When a pair made of a substitutional Si impurity at the Al site and the H interstitial in α-Al$_{2}$O$_{3}$ (R-3c, #167) (charge -1, spin 1/2, about C3 symmetry, nucleus: O with 1 Si at 1.80 Å and 3 Al at 1.87 to 1.96 Å, 1.8 Å from the atom with the most spin, mean of 3 alike) is calculated with DFT-HSE06, the N$_{p}$↑ − N$_{p}$↓ in the atom's PAW sphere is 0.047 electrons.
When a substitutional Na impurity at the In site in bixbyite In$_{2}$O$_{3}$ (Ia-3, #206) (charge -1, spin 1/2, on the In site with 6 O at a mean 2.18 Å, about C1 symmetry, nucleus: O with 4 In at 2.13 to 2.25 Å, 2.69 Å from the atom with the most spin) is calculated with DFT-HSE06 (remark: this charge is never the stable one), the N$_{p}$↑ − N$_{p}$↓ in the atom's PAW sphere is 0.055 electrons.